Computed values

We ran TPSSh on GaPSe4 (space group P-42c) and found that its theoretical band gap is 2.4 eV.